Formula; Space group; Theory; Result
Cs3NpCl8; Cc; r2SCAN+U; "avg. Bader vol. (Cs) 39.3 Å³; avg. Bader vol. (Np) 17.2 Å³; avg. Bader vol. (Cl) 33.5 Å³"
Mo3ThCs2O12; Pnnm; r²SCAN; "avg. Bader vol. (Cs) 37.5 Å³; avg. Bader vol. (Th) 17.2 Å³; avg. Bader vol. (Mo) 10.6 Å³; avg. Bader vol. (O) 17.4 Å³"
C3H4KN3OS3; P-1; r2SCAN+rVV10; "avg. Bader vol. (K) 21.4 Å³; avg. Bader vol. (C) 7.1 Å³; avg. Bader vol. (O) 19.9 Å³; avg. Bader vol. (N) 13.5 Å³; avg. Bader vol. (H) 2.5 Å³; avg. Bader vol. (S) 30.0 Å³"
PtGd2SrO5; P4/mbm; r²SCAN; "avg. Bader vol. (Sr) 17.3 Å³; avg. Bader vol. (Gd) 13.6 Å³; avg. Bader vol. (Pt) 18.6 Å³; avg. Bader vol. (O) 12.5 Å³"